Q: What does DFT-PBE give for PrNiGe in P6₃/mmc, no. 194?
A: The bulk modulus is 90 GPa.

Task: estimate the DFT (r2SCAN) result for mohite (Cu₂SnS₃).
Answer: bulk modulus 75 GPa

Q: What does DFT (r2SCAN) give for Pd₂PbSn₃ in P-4m2, no. 115?
A: The bulk modulus is 84 GPa.

Q: What does r2SCAN+rVV10 give for Y₂ZnO₂Cl₄ in P-4m2, no. 115?
A: The bulk modulus is 36 GPa.